| Crystal | Symmetry | Functional | Result |
|---|---|---|---|
| YHfRu2 | P4/mmm | r2SCAN meta-GGA | unscreened intraband plasma energy 5.85 eV; smallest eigenvalue of the unscreened plasma frequency tensor 5.67 eV; lowest bulk plasmon energy 11.78 eV; solar absorptance of an opaque sample 45 %; visible light transmission (VLT) through a 10 nm film 29 %; spectral width of the indefinite-permittivity range 0.00 eV |
| PdGaGe | F-43m | r2SCAN meta-GGA | unscreened intraband plasma energy 7.35 eV; lowest bulk plasmon energy 14.62 eV; solar absorptance of an opaque sample 33 %; visible light transmission (VLT) through a 10 nm film 18 %; average imaginary part of the interband relative permittivity (800–2500 nm) 15 |
| Ba5CaMg6 | Immm | r2SCAN meta-GGA | unscreened intraband plasma energy 2.74 eV; smallest eigenvalue of the unscreened plasma frequency tensor 2.68 eV; lowest bulk plasmon energy 8.51 eV; LSPR quality factor −ε′/ε″ (λ = 633 nm) 0.24; solar absorptance of an opaque sample 40 %; visible light transmission (VLT) through a 10 nm film 36 % |
| Sc2HfCo2 | C2/c | r2SCAN meta-GGA | unscreened intraband plasma energy 2.59 eV; smallest eigenvalue of the unscreened plasma frequency tensor 2.20 eV; lowest bulk plasmon energy 14.59 eV; solar absorptance of an opaque sample 41 %; visible light transmission (VLT) through a 10 nm film 19 %; spectral width of the indefinite-permittivity range 0.00 eV |
| MoPt2GeSi2 | Pmc21 | r2SCAN meta-GGA | unscreened intraband plasma energy 3.49 eV; smallest eigenvalue of the unscreened plasma frequency tensor 2.59 eV; lowest bulk plasmon energy 20.42 eV; solar absorptance of an opaque sample 54 %; visible light transmission (VLT) through a 10 nm film 26 %; spectral width of the indefinite-permittivity range 0.00 eV |
| Ca3Au2Pb3 | P-62m | r2SCAN meta-GGA | unscreened intraband plasma energy 4.83 eV; smallest eigenvalue of the unscreened plasma frequency tensor 3.74 eV; lowest bulk plasmon energy 2.56 eV; transparency window width above the plasmon energy 0.00 eV; LSPR quality factor −ε′/ε″ (λ = 633 nm) 0.81; solar absorptance of an opaque sample 30 % |
| Y3CuGa3Ge2 | P-62m | r2SCAN meta-GGA | unscreened intraband plasma energy 3.63 eV; smallest eigenvalue of the unscreened plasma frequency tensor 3.53 eV; lowest bulk plasmon energy 14.71 eV; solar absorptance of an opaque sample 43 %; visible light transmission (VLT) through a 10 nm film 20 %; spectral width of the indefinite-permittivity range 0.00 eV |
| Ba2In7Ga | P-4m2 | r2SCAN meta-GGA | unscreened intraband plasma energy 3.90 eV; smallest eigenvalue of the unscreened plasma frequency tensor 2.64 eV; lowest bulk plasmon energy 10.63 eV; LSPR quality factor −ε′/ε″ (λ = 633 nm) 0.03; solar absorptance of an opaque sample 37 %; visible light transmission (VLT) through a 10 nm film 17 % |
| Sr4Pd | I4/mmm | r²SCAN+rVV10 | unscreened intraband plasma energy 2.45 eV; smallest eigenvalue of the unscreened plasma frequency tensor 2.29 eV; lowest bulk plasmon energy 4.62 eV; transparency window width above the plasmon energy 0.00 eV; LSPR quality factor −ε′/ε″ (λ = 633 nm) 1.2; solar absorptance of an opaque sample 35 % |
| LaTiSn3 | P63/mmc | r2SCAN meta-GGA | unscreened intraband plasma energy 2.39 eV; lowest bulk plasmon energy 13.83 eV; solar absorptance of an opaque sample 44 %; visible light transmission (VLT) through a 10 nm film 16 %; spectral width of the indefinite-permittivity range 0.00 eV; average imaginary part of the interband relative permittivity (800–2500 nm) 32 |
| Sc4As3P | Cmmm | r2SCAN meta-GGA | unscreened intraband plasma energy 2.56 eV; lowest bulk plasmon energy 0.64 eV; transparency window width above the plasmon energy 0.00 eV; solar absorptance of an opaque sample 58 %; visible light transmission (VLT) through a 10 nm film 32 %; spectral width of the indefinite-permittivity range 0.00 eV |
| La2ScAg2 | P4/mbm | r2SCAN meta-GGA | unscreened intraband plasma energy 2.47 eV; smallest eigenvalue of the unscreened plasma frequency tensor 2.38 eV; lowest bulk plasmon energy 11.21 eV; LSPR quality factor −ε′/ε″ (λ = 633 nm) 0.48; solar absorptance of an opaque sample 38 %; visible light transmission (VLT) through a 10 nm film 40 % |
| Y4InSn3 | Pmm2 | r2SCAN meta-GGA | unscreened intraband plasma energy 3.29 eV; smallest eigenvalue of the unscreened plasma frequency tensor 2.07 eV; lowest bulk plasmon energy 13.32 eV; solar absorptance of an opaque sample 53 %; visible light transmission (VLT) through a 10 nm film 31 %; spectral width of the indefinite-permittivity range 0.00 eV |
| LaNi3Ge2 | P63/mmc | r2SCAN meta-GGA | unscreened intraband plasma energy 4.63 eV; smallest eigenvalue of the unscreened plasma frequency tensor 3.65 eV; lowest bulk plasmon energy 14.84 eV; LSPR quality factor −ε′/ε″ (λ = 633 nm) 0.05; solar absorptance of an opaque sample 43 %; visible light transmission (VLT) through a 10 nm film 32 % |
| SrPt2Sb2 | P4/nmm | r2SCAN meta-GGA | unscreened intraband plasma energy 4.22 eV; smallest eigenvalue of the unscreened plasma frequency tensor 2.83 eV; LSPR quality factor −ε′/ε″ (λ = 633 nm) 0.25; solar absorptance of an opaque sample 42 %; visible light transmission (VLT) through a 10 nm film 38 %; average imaginary part of the interband relative permittivity (800–2500 nm) 29 |
| TiPd6Au | P4/mmm | r2SCAN meta-GGA | unscreened intraband plasma energy 4.53 eV; smallest eigenvalue of the unscreened plasma frequency tensor 4.24 eV; lowest bulk plasmon energy 8.28 eV; LSPR quality factor −ε′/ε″ (λ = 633 nm) 0.23; solar absorptance of an opaque sample 34 %; visible light transmission (VLT) through a 10 nm film 12 % |
| BaSrIn6 | Pmm2 | r2SCAN meta-GGA | unscreened intraband plasma energy 4.48 eV; smallest eigenvalue of the unscreened plasma frequency tensor 1.65 eV; lowest bulk plasmon energy 10.43 eV; LSPR quality factor −ε′/ε″ (λ = 633 nm) 0.13; solar absorptance of an opaque sample 35 %; visible light transmission (VLT) through a 10 nm film 19 % |
| Y2PdPt4Si3 | P-4m2 | r2SCAN meta-GGA | unscreened intraband plasma energy 4.34 eV; smallest eigenvalue of the unscreened plasma frequency tensor 2.65 eV; lowest bulk plasmon energy 16.75 eV; LSPR quality factor −ε′/ε″ (λ = 633 nm) 0.23; solar absorptance of an opaque sample 42 %; visible light transmission (VLT) through a 10 nm film 36 % |
| SmPdIn | P-62m | r2SCAN meta-GGA | unscreened intraband plasma energy 3.56 eV; smallest eigenvalue of the unscreened plasma frequency tensor 2.89 eV; solar absorptance of an opaque sample 45 %; visible light transmission (VLT) through a 10 nm film 25 %; average imaginary part of the interband relative permittivity (800–2500 nm) 27 |
| Y3RhIr2Zn3 | P-62m | r2SCAN meta-GGA | unscreened intraband plasma energy 3.79 eV; smallest eigenvalue of the unscreened plasma frequency tensor 3.64 eV; lowest bulk plasmon energy 13.96 eV; LSPR quality factor −ε′/ε″ (λ = 633 nm) 0.10; solar absorptance of an opaque sample 39 %; visible light transmission (VLT) through a 10 nm film 21 % |
| MgIn15Sn4 | P4/mmm | r2SCAN meta-GGA | unscreened intraband plasma energy 7.59 eV; smallest eigenvalue of the unscreened plasma frequency tensor 6.39 eV; lowest bulk plasmon energy 11.54 eV; LSPR quality factor −ε′/ε″ (λ = 633 nm) 2.1; solar absorptance of an opaque sample 11 %; visible light transmission (VLT) through a 10 nm film 13 % |
| La3Ni3Ge2 | Cmcm | r2SCAN meta-GGA | unscreened intraband plasma energy 2.01 eV; smallest eigenvalue of the unscreened plasma frequency tensor 1.55 eV; lowest bulk plasmon energy 12.76 eV; LSPR quality factor −ε′/ε″ (λ = 633 nm) 0.05; solar absorptance of an opaque sample 45 %; visible light transmission (VLT) through a 10 nm film 29 % |
| ScNiRhZn | F-43m | r2SCAN meta-GGA | unscreened intraband plasma energy 3.86 eV; lowest bulk plasmon energy 13.75 eV; LSPR quality factor −ε′/ε″ (λ = 633 nm) 0.19; solar absorptance of an opaque sample 40 %; visible light transmission (VLT) through a 10 nm film 31 %; average imaginary part of the interband relative permittivity (800–2500 nm) 41 |
| Zr4C2Bi | R-3m | r2SCAN meta-GGA | unscreened intraband plasma energy 3.98 eV; smallest eigenvalue of the unscreened plasma frequency tensor 2.06 eV; lowest bulk plasmon energy 16.26 eV; LSPR quality factor −ε′/ε″ (λ = 633 nm) 0.22; solar absorptance of an opaque sample 43 %; visible light transmission (VLT) through a 10 nm film 38 % |
| ScMgAg | I4mm | r2SCAN meta-GGA | unscreened intraband plasma energy 5.29 eV; lowest bulk plasmon energy 11.04 eV; LSPR quality factor −ε′/ε″ (λ = 633 nm) 0.12; solar absorptance of an opaque sample 39 %; visible light transmission (VLT) through a 10 nm film 36 %; spectral width of the indefinite-permittivity range 0.00 eV |
| La2Pd6Si | Immm | r2SCAN meta-GGA | unscreened intraband plasma energy 2.63 eV; smallest eigenvalue of the unscreened plasma frequency tensor 2.37 eV; lowest bulk plasmon energy 11.34 eV; solar absorptance of an opaque sample 47 %; visible light transmission (VLT) through a 10 nm film 30 %; spectral width of the indefinite-permittivity range 0.00 eV |
| Eu4Ir | I41/amd | r2SCAN meta-GGA | unscreened intraband plasma energy 1.87 eV; lowest bulk plasmon energy 10.15 eV; LSPR quality factor −ε′/ε″ (λ = 633 nm) 0.16; solar absorptance of an opaque sample 48 %; visible light transmission (VLT) through a 10 nm film 39 %; spectral width of the indefinite-permittivity range 0.00 eV |
| Ca3Ga9Ge2 | Immm | r2SCAN meta-GGA | unscreened intraband plasma energy 4.73 eV; smallest eigenvalue of the unscreened plasma frequency tensor 4.57 eV; lowest bulk plasmon energy 13.64 eV; LSPR quality factor −ε′/ε″ (λ = 633 nm) 0.32; solar absorptance of an opaque sample 30 %; visible light transmission (VLT) through a 10 nm film 18 % |
| Ti2Co3Ni | R-3m | r2SCAN meta-GGA | unscreened intraband plasma energy 3.59 eV; lowest bulk plasmon energy 9.86 eV; LSPR quality factor −ε′/ε″ (λ = 633 nm) 0.25; solar absorptance of an opaque sample 36 %; visible light transmission (VLT) through a 10 nm film 19 %; spectral width of the indefinite-permittivity range 0.00 eV |
| TmCuGe | P63/mmc | r2SCAN meta-GGA | unscreened intraband plasma energy 2.96 eV; smallest eigenvalue of the unscreened plasma frequency tensor 1.98 eV; lowest bulk plasmon energy 15.27 eV; LSPR quality factor −ε′/ε″ (λ = 633 nm) 0.16; solar absorptance of an opaque sample 46 %; visible light transmission (VLT) through a 10 nm film 29 % |
| EuTl2 | P63/mmc | r2SCAN meta-GGA | unscreened intraband plasma energy 2.06 eV; smallest eigenvalue of the unscreened plasma frequency tensor 1.66 eV; lowest bulk plasmon energy 9.85 eV; LSPR quality factor −ε′/ε″ (λ = 633 nm) 0.14; solar absorptance of an opaque sample 39 %; visible light transmission (VLT) through a 10 nm film 16 % |
| BaLaAu2Sb2 | P63/mmc | r²SCAN+rVV10 | unscreened intraband plasma energy 1.92 eV; smallest eigenvalue of the unscreened plasma frequency tensor 1.41 eV; lowest bulk plasmon energy 11.70 eV; solar absorptance of an opaque sample 58 %; visible light transmission (VLT) through a 10 nm film 32 %; spectral width of the indefinite-permittivity range 0.00 eV |